{"compound": "wurtzite beryllia", "system": "P replacing Be (P_Be), q = +1, defect density 1×10²⁰ cm⁻³, without phonon-carrier scattering, orientational average", "method": "HSE06 (partly with r2SCAN force constants) + T-matrix and Boltzmann transport", "remark": "the same calculation in r2SCAN missed its lab check on dopants that give free carriers; the defect's scattering is probably a little low; from a small supercell, whose images affect the defect strongly", "reduction in lattice thermal conductivity at 300 K [%]": 69, "additional thermal resistivity at 300 K [m K/kW]": 5.7}
{"compound": "diamond cubic silicon", "system": "Sr on a lattice site (Sr_Si), charge state +1, 1 unpaired electron, off-center Sr, free-carrier scattering neglected, defect concentration 1×10²⁰ cm⁻³", "method": "r2SCAN + T-matrix and Boltzmann transport", "remark": "this method missed its lab check on dopants that give free carriers; leaves out scattering by the defect's spin or reorientation; rough, as its spin state depends on the k-points; rough, as an atom is too loosely held to be harmonic", "reduction in lattice thermal conductivity at 300 K [%]": 73, "additional thermal resistivity at 300 K [m K/kW]": 16}
{"compound": "zinc-blende gallium(III) arsenide", "space_group": "F-43m", "system": "Ti interstitial (Ti_i), charge state +1, 3 unpaired electrons, free-carrier scattering neglected, defect concentration 1 × 10²⁰ cm⁻³", "method": "r2SCAN + T-matrix and Boltzmann transport", "remark": "this method missed its lab check on dopants that give free carriers; the defect's scattering is probably a little low; leaves out scattering by the defect's spin or reorientation", "reduction in lattice thermal conductivity at 300 K [%]": 34, "additional thermal resistivity at 300 K [m K/kW]": 12}
{"compound": "beta-silicon nitride", "system": "Zn interstitial (Zn_i), charge state 0, defect concentration 1×10²⁰ cm⁻³, orientational average", "method": "r2SCAN + T-matrix and Boltzmann transport", "remark": "this method missed its lab check; this method makes the pure crystal's conductivity far too high; a defect's relative effect may be much too large; rough, as an atom is too loosely held to be harmonic", "reduction in lattice thermal conductivity at 300 K [%]": 43}
{"compound": "sphalerite zinc telluride", "system": "V_Zn, charge state -2, free-carrier scattering neglected, defect concentration 1 × 10²⁰ cm⁻³", "method": "HSE06 (partly with r2SCAN force constants) + T-matrix and Boltzmann transport", "remark": "the same calculation in r2SCAN missed its lab check on dopants that give free carriers; the defect's scattering is probably a little low; a lower structure may have been missed; this charge state may not be the stable one", "reduction in lattice thermal conductivity at 300 K [%]": 50, "additional thermal resistivity at 300 K [m K/kW]": 56}
{"compound": "α-aluminium oxide", "space_group": "R-3c", "system": "F interstitial (F_i), q = +1, defect density 1×10²⁰ cm⁻³, without phonon-carrier scattering, orientational average", "method": "HSE06 (partly with r2SCAN force constants) + T-matrix and Boltzmann transport", "remark": "the same calculation in r2SCAN missed its lab check on dopants that give free carriers; the defect's scattering is probably a little low; may not be converged in the phonon mesh", "reduction in lattice thermal conductivity at 300 K [%]": 25, "additional thermal resistivity at 300 K [m K/kW]": 8.7}
{"compound": "4H-silicon carbide", "system": "Sc replacing C (Sc_C), 4H host, Sc at a hexagonal C site (off-site relaxed, interstitial + vacancy-like), charge +3, 2 unpaired electrons, without free-carrier scattering, 1e20 defects per cm³, averaged over all directions", "method": "PBEsol (partly with r2SCAN force constants) + T-matrix and Boltzmann transport", "remark": "the same calculation in r2SCAN missed its lab check on dopants that give free carriers; the defect's scattering is probably a little low; leaves out scattering by the defect's spin or reorientation; from a small supercell, whose images affect the defect strongly", "reduction in lattice thermal conductivity at 300 K [%]": 69, "additional thermal resistivity at 300 K [m K/kW]": 5.3}